We ran rev-vdW-DF2 on AlCl₂ on the Al/Ni-terminated (110) surface of NiAl and found that its nearest surface Ni distance from adsorbate Al is 2.43 Å, its nearest-neighbour distance from adsorbate Al to surface Al is 2.82 Å, its nearest surface Al distance from adsorbate Cl is 2.63 Å and its length of the longest Al-Cl bond within the adsorbed species is 2.22 Å.

When AlH adsorbed on the Ni(111) surface is calculated with rev-vdW-DF2, the nearest surface Ni distance from adsorbate Al is 2.36 Å and the Al-H bond length of the adsorbed species is 1.59 Å.